DFT results

The band of the torsion of OH bonded to Hf (one mode per cell) at the reacting site before the step Hf-O-H* + Hf(NMe2)4 → Hf-O-Hf(NMe2)3* + HNMe2 (earlier: HfCl4 binds at O-H and loses Cl as HCl, then H2O replaces the grafted group's Cl with OH, releasing HCl (three times)) on SiO2(101) (α-cristobalite, 4.9 single silanols/nm²) (1.6 nm² cell) was studied in rev-vdW-DF2 (remark: not checked against measurements; less sure, as it couples to atoms that were held), where its infrared intensity per cell for polarization perpendicular to the surface equals 18 km/mol.